DFT results

La6RhO12 [R-3] by r²SCAN → bulk modulus 127 GPa
B<sub>4</sub>CuLi<sub>2</sub>O<sub>10</sub>Pb<sub>2</sub> [C2/c, No. 15] by r2SCAN+U → occupation n_2p per B atom 1.1, B 2p-band center vs. VBM (occupied states) -5.29 eV, occupation n_2p per O atom 5.0, O 2p-band center vs. VBM (occupied states) -3.55 eV
TiGaAl [Cmcm] by r²SCAN → Fermi-level density of states 0.56 per eV per atom
CeCuIn [P-62m, No. 189] by r²SCAN → resistivity × MFP, worst axis 65.1 ×10⁻¹⁶ Ω m²